First-principles data

V/N co-substituted tetragonal ZrO2 of space group P42/nmc, with V on 6.25% of cation sites and N on 3.12% of anion sites, 0 GPa, Zr30V2O62N2 quasirandom supercell, single configuration / LDA (remark: the same calculation in r2SCAN+rVV10 missed its lab check) / ΔE relative to the polar Pca2_1 phase -7.7 meV per formula unit
non-polar orthorhombic (Pbcn) HfO2 with Si on 6.25% of the cation sites and Ti on 6.25% of the cation sites, stress-free, one quasi-random Hf28Si2Ti2O64 cell / r²SCAN (remark: not checked against measurements; the polar phase is strongly distorted) / ΔE relative to the polar Pca2_1 phase -7.4 meV per formula unit
tetragonal (P42/nmc) ZrO2 with Sc on 3.12% of the cation sites and V on 3.12% of the cation sites, stress-free, one quasi-random Zr30ScVO64 cell / HSE06 on r2SCAN+rVV10 geometries (remark: the same calculation in r2SCAN+rVV10 missed its lab check) / ΔE relative to the polar Pca2_1 phase 5.2 meV per formula unit
Ba/Nb co-substituted Hf0.5Zr0.5O2 (monoclinic, P21/c) with cation fractions of 6.25% and 12.5%, respectively, 0 GPa, Hf13Zr13Nb4Ba2O64 quasirandom supercell, single configuration / PBEsol (remark: not checked against measurements; the monoclinic phase is strongly distorted) / ΔE relative to the polar Pca2_1 phase -61.0 meV per formula unit
antipolar orthorhombic (Pbca) ZrO2 with Al on 6.25% of the cation sites and compensating vacancies on 1.56% of the O sites, with the dopants filling adjacent cation planes in turn, normal to the polar phase's c axis, stress-free, Zr30Al2O63 cell / LDA (remark: not checked against measurements) / ΔE relative to the polar Pca2_1 phase -1.6 meV per formula unit
tetragonal (P42/nmc) HfO2 with Y on 6.25% of the cation sites and W on 3.12% of the cation sites, stress-free, one quasi-random Hf29Y2WO64 cell / PBEsol (remark: the same calculation in r2SCAN+rVV10 missed its lab check; the tetragonal cell has distorted in this method) / ΔE relative to the polar Pca2_1 phase 36.5 meV per formula unit
monoclinic (P21/c) ZrO2 with La on 6.25% of the cation sites and F on 3.12% of the anion sites, stress-free, one quasi-random Zr30La2O62F2 cell / PBEsol (remark: not checked against measurements) / ΔE relative to the polar Pca2_1 phase -33.4 meV per formula unit
monoclinic (P21/c) ZrO2 with Pr on 12.5% of the cation sites and compensating vacancies on 3.12% of the O sites, stress-free, one quasi-random Zr28Pr4O62 cell / HSE06 on r2SCAN+rVV10 geometries (remark: not checked against measurements; the polar phase is strongly distorted) / ΔE relative to the polar Pca2_1 phase -22.4 meV per formula unit
antipolar Pbca Hf0.5Zr0.5O2 with a cation-site Mg fraction of 3.12% and O-site vacancy fractions of 1.56% compensating plus 1.56% uncompensated, 0 GPa, Zr16Hf15MgO62 quasirandom supercell, single configuration / r2SCAN+rVV10 (remark: not checked against measurements) / ΔE relative to the polar Pca2_1 phase -10.4 meV per formula unit
non-polar orthorhombic (Pbcn) HfO2 with Y on 3.12% of the cation sites and H on 1.56% of the anion sites, stress-free, one quasi-random Hf31YO63H cell / r2SCAN+rVV10 (remark: not checked against measurements) / ΔE relative to the polar Pca2_1 phase 75.2 meV per formula unit
non-polar orthorhombic (Pbcn) HfO2 with Mg on 3.12% of the cation sites and W on 3.12% of the cation sites, stress-free, one quasi-random Hf30MgWO64 cell / r2SCAN+rVV10 (remark: not checked against measurements) / ΔE relative to the polar Pca2_1 phase 47.3 meV per formula unit
non-polar orthorhombic (Pbcn) Hf0.75Zr0.25O2 with Mg on 6.25% of the cation sites and compensating vacancies on 3.12% of the O sites, stress-free, one quasi-random Hf23Zr7Mg2O62 cell / r2SCAN+rVV10 (remark: not checked against measurements) / ΔE relative to the polar Pca2_1 phase 100.0 meV per formula unit
antipolar orthorhombic (Pbca) HfO2 with Mg on 6.25% of the cation sites and Nb on 12.5% of the cation sites, stress-free, one quasi-random Hf26Nb4Mg2O64 cell / HSE06 on r2SCAN+rVV10 geometries (remark: not checked against measurements) / ΔE relative to the polar Pca2_1 phase -5.5 meV per formula unit
titanium-doped tetragonal-phase Hf0.75Zr0.25O2 (P42/nmc), doping level 6.25% of cation sites, 0 GPa, Hf23Zr7Ti2O64 quasirandom supercell, single configuration / LDA (remark: the same calculation in r2SCAN+rVV10 missed its lab check) / ΔE relative to the polar Pca2_1 phase 47.8 meV per formula unit
tetragonal HfO2:Al,V (P42/nmc, 6.25% Al and 6.25% V relative to all cations), 0 GPa, Hf28Al2V2O64 quasirandom supercell, single configuration / PBEsol (remark: the same calculation in r2SCAN+rVV10 missed its lab check; the tetragonal cell is distorted, and is tetragonal only on average) / ΔE relative to the polar Pca2_1 phase -14.3 meV per formula unit
antipolar orthorhombic (Pbca) Hf0.5Zr0.5O2 with S on 6.25% of the anion sites, stress-free, one quasi-random Hf16Zr16O60S4 cell / r2SCAN+rVV10 (remark: not checked against measurements) / ΔE relative to the polar Pca2_1 phase -15.5 meV per formula unit
Mg,W co-doped antipolar orthorhombic Pbca ZrO2 with 3.12% Mg and 3.12% W on the cation sites, 0 GPa, Zr30MgWO64 quasirandom supercell, single configuration / r²SCAN (remark: not checked against measurements) / ΔE relative to the polar Pca2_1 phase -9.0 meV per formula unit
Hf0.75Zr0.25O2:Y (12.5 cat%) in the monoclinic P21/c phase with compensating V_O on 3.12% of sites, 0 GPa, Hf21Zr7Y4O62 quasirandom supercell, single configuration / PBEsol (remark: not checked against measurements) / ΔE relative to the polar Pca2_1 phase -30.8 meV per formula unit
Y/V co-substituted HfO2 (monoclinic, P21/c) with cation fractions of 3.12% and 3.12%, respectively, 0 GPa, Hf30YVO64 quasirandom supercell, single configuration / PBEsol (remark: not checked against measurements) / ΔE relative to the polar Pca2_1 phase -54.4 meV per formula unit
tetragonal HfO2:Sc,W (P42/nmc, 12.5% Sc and 6.25% W relative to all cations), 0 GPa, Hf26Sc4W2O64 quasirandom supercell, single configuration / r²SCAN (remark: the same calculation in r2SCAN+rVV10 missed its lab check; the tetragonal cell is distorted, and is tetragonal only on average) / ΔE relative to the polar Pca2_1 phase 28.9 meV per formula unit
Sc/W co-substituted ZrO2 (monoclinic, P21/c) with cation fractions of 12.5% and 6.25%, respectively, 0 GPa, Zr26Sc4W2O64 quasirandom supercell, single configuration / PBEsol (remark: not checked against measurements) / ΔE relative to the polar Pca2_1 phase -60.4 meV per formula unit